DFT results

DD-PBE0 on HSE06 geometries run on wurtzite AlN (space group P6_3mc), Be_Al-V_N pair, charge +1, spin 1/2, about Cs symmetry, nucleus: Al with 4 N at 1.88 to 1.91 Å, 3.11 Å from the atom with the most spin (remark: the isotropic part lacks core polarization) finished: isotropic hyperfine parameter a for ²⁷Al = 6.74 MHz, ²⁷Al anisotropic hyperfine constant b (A∥ = a + 2b) = 0.36 MHz
r2SCAN on HSE06 geometries run on alpha-Al2O3 (space group R-3c), Ta_i defect, charge 0, spin 1/2, about C1 symmetry, nucleus: Al with 5 O at 1.79 to 2.05 Å, 2.31 Å from the atom with the most spin (remark: the isotropic part lacks core polarization) finished: isotropic hyperfine parameter a for ²⁷Al = -34.8 MHz, ²⁷Al anisotropic hyperfine constant b (A∥ = a + 2b) = 0.65 MHz
r2SCAN on HSE06 geometries run on wurtzite ZnO, Al_Zn-Cu_Zn pair, charge +1, spin 1/2, about Cs symmetry, nucleus: Al with 4 O at 1.77 to 1.79 Å, part of the defect, 3.28 Å from the atom with the most spin (remark: the isotropic part lacks core polarization) finished: isotropic hyperfine parameter a for ²⁷Al = -0.81 MHz, ²⁷Al anisotropic hyperfine constant b (A∥ = a + 2b) = 0.52 MHz